Simulation summary

| compound | symmetry | case | experiment | functional | remark | result |
|---|---|---|---|---|---|---|
| AsO12Sb3Zn6 | Pc | - | - | HSE | doubtful: it includes the strain energy of another functional's geometry | enthalpy of formation -1.43 eV atom⁻¹ |
| Zr3In2Al | P4/mmm | Sn substituting for Al, 1 in 4 | - | r²SCAN | - | energy of substitution 0.02 eV |
| AgF4Li3 | Pm-3m | - | - | optB88-vdW | doubtful: the cell and its end members may not have kept one structure | formation energy referenced to the Fm-3m phases of LiF and AgF 229.1 meV per atom |
| eulytite (Bi4O12Si3) | - | W substituting for Bi (W_Bi), 1 of 8 replaced | - | HSE | doubtful: the result may have an error that comes from the set-up or the analysis | largest local spin magnetic moment μ_spin 1.605 Bohr magnetons |
| Sn3Sr2Zn6 | P31m | - | - | HSE | - | DOS near E_F (about ±0.4 eV) 0.194 states/eV per atom |
| BeCs4P2(11-20) slab | R-3m | t_film = 6.0 Å | - | r²SCAN+SOC | - | IP 1.56 eV |
| Cs2UBr6 | Fm-3m | - | - | MGGAC | doubtful | DOS near E_F (about ±0.2 eV) 0.809 states/eV per atom; spin polarization around the Fermi energy 100 % |
| CO2Zr6(10-10) slab | P-31m | t_film = 4.9 Å | - | LDA | - | work function φ 3.40 eV |
| Mg4PdAl | I422 | (100) surface, 16.8 Å film | - | HSE | doubtful: it includes the strain energy of another functional's geometry | E_surf 0.94 J/m² |
| AsAuKRb(110) slab | Ama2 | t_film = 4.9 Å | - | HSE | - | calculated smallest valence-to-conduction band gap at the same k-point 0.604 eV |
| GeP4Pd2Si5 | P1 | - | - | GGA-PBEsol | - | enthalpy of formation -0.30 eV atom⁻¹ |
| AgHfZn14 | Amm2 | - | - | r²SCAN+SOC | - | DOS near E_F (about ±0.4 eV) 0.281 states/eV per atom |
| Sc3Pt2Au | P4/mmm | - | - | r²SCAN+SOC | - | DOS near E_F (about ±0.4 eV) 0.560 states/eV per atom |
| BaSbP2 | C2/m | - | - | r²SCAN | - | DOS near E_F (about ±0.4 eV) 0.067 states/eV per atom |
| ordered In0.6Al0.4P | C2/m | Cd substituting for Al (Cd_Al), 1 of 6 replaced | - | HSE12s | - | DOS near E_F (about ±0.4 eV) 0.377 states/eV per atom |
| Co7Fe5 | P3m1 | Ru substituting for Fe (Ru_Fe) (site 5 of 5), 6.67% Ru-doped | - | r²SCAN | - | DOS near E_F (about ±0.4 eV) 0.940 states/eV per atom; spin polarization around the Fermi energy -63.07 %; total spin moment per cell 72.21 Bohr magnetons; largest local spin magnetic moment μ_spin 2.683 Bohr magnetons |
| As2B4PSb(010) slab | Cm | t_film = 6.8 Å | - | r²SCAN | - | calculated band gap 0.72 eV |
| Cr2La3N6(101) slab | I4/mmm | t_film = 3.7 Å | - | HISS | - | calculated band gap 0.00 eV |
| Au4Hf2Sn4Zr | Fmm2 | Bi substituting for Sn (Bi_Sn) (site 1 of 2), 1 of 12 replaced | - | r²SCAN+D3(BJ) | - | energy of substitution 1.07 eV |
| ordered BaTe0.25Se0.75 | Im-3m | - | - | PET-OMAD-S (machine-learned potential) | - | bulk modulus B_0 39 GPa |
| AuSiY | - | (001) thin film, thickness: approx. 12 Å, indexing: ordered cell, substitution: Gd for outermost Y | - | HSE | - | calculated band gap 0.00 eV |
| KNaEuNbO5 | P4/nmm | (100) surface, 5.6 Å film | - | r²SCAN | - | largest local spin magnetic moment μ_spin 5.899 Bohr magnetons |
| Mg3Pd4Ta | P4/mmm | vanadium substituting for Ta, 1 of 4 replaced | - | SevenNet-0 (machine-learned potential) | - | energy of substitution 0.16 eV |
| CdGe2O7Sn | Imma | Si substituting for Ge (Si_Ge) (site 1 of 2), 1 of 8 replaced | - | HSE | - | calculated largest E_g near the Fermi energy 2.578 eV; calculated E_LUMO − E_HOMO 2.578 eV |
| Cd3Hg2O6Zn | C2/m | - | - | r²SCAN | - | atomic volume 14.5 Å³ per atom |
| AuCa2Cu3Ge4 | P-4m2 | neutral antisite Au on the Ge sublattice (Au_Ge) (site 1 of 3), pure-element reservoirs, 30-atom supercell | - | HSE | doubtful: it includes the strain energy of another functional's geometry | E_f -0.09 eV |
| LaRhSn2(100) slab | Cmcm | t_film = 4.5 Å | - | GGA-PBEsol | - | work function φ 3.48 eV |
| rock-salt NbC | Fm-3m | - | - | TM | - | DOS near E_F (about ±0.4 eV) 0.368 states/eV per atom |
| Al4AsInSb4(11-20) slab | R3m | t_film = 6.5 Å | - | LDA | doubtful: it includes the strain energy of another functional's geometry | E_surf 0.68 J/m² |
| Ni6In2SnSb | P-6m2 | (11-20) surface, 4.1 Å film | - | PET-OMat-S (machine-learned potential) | - | E_surf 1.00 J/m² |
| CdTe | P42/mnm | (001) surface, 11.5 Å film | CdTe (cubic, F-43m): electron affinity 4.28 eV | vdW-DF-cx | - | electron affinity 3.72 eV |
| In2Ga2Se3Te | - | neutral Se vacancy (site 3 of 3) in a sheet, 32-atom cell | - | HSE | - | calculated largest E_g near the Fermi energy 1.575 eV; calculated E_LUMO − E_HOMO 1.575 eV |